Computed values

Task: estimate the SevenNet-l3i5 (machine-learned potential) result for a sheet of VFeBr6 (+0.8% biaxial strain in its plane) (remark: not the ground state).
Answer: E_strain 0.540 meV per atom and avg. in-plane σ2D (tension > 0) 0.234 N/m

Task: estimate the revPBE result for the rubidium gold oxide RbAuO2 [No. 63] (ε_biax = +2.4% in the (001) plane, all other strains zero).
Answer: E_strain 4.224 meV per atom and average in-plane stress (tensile positive) 1.066 GPa

Task: estimate the MACE-MPA-0+D3(BJ) (machine-learned potential) result for thenardite (Na2SO4) (biaxially strained by -1.5% in the (001) plane).
Answer: E_strain 1.842 meV per atom and average in-plane stress (tensile positive) -1.628 GPa

Task: estimate the PET-MAD-S 1.6 (machine-learned potential) result for W2Mo intermetallic [No. 164] (biaxially strained by +1.5% in the (0001) plane).
Answer: E_strain 8.648 meV per atom and average in-plane stress (tensile positive) 5.804 GPa